With r2SCAN meta-GGA, we obtain for an O atom (bonded to 1 In, 1 Ga and 1 Zn; to 1 In, 1 Ga and 2 Zn without the defect; 3.39 Å from the defect) at an O vacancy (charge 0; the missing O was bonded to 1 In, 1 Ga and 2 Zn; nearest metals Zn at 1.7 Å, Ga at 1.8 Å, Zn at 2.3 Å, In at 2.4 Å and Zn at 2.9 Å) in a-InGaZnO4 obtained at a quenching rate of 3 K ps⁻¹ (remark: such values missed their lab check; a learned potential made the glass) a quadrupole coupling C_Q of ¹⁷O of 4.52 MHz and a field-gradient asymmetry η of 0.59.